InAl5PAs5 (space group Pmm2), at 8 GPa
functional: PET-OMAD-S (machine-learned potential)
volume per atom: 21.2 Å³/atom

Fr2LuAgBr6 (space group Fm-3m), -1.5% uniaxial strain along [110]
functional: B1WC
remark: doubtful: the step to a band edge, which was taken from another method's bands, may not hold here
calculated electronic band gap: 4.01 eV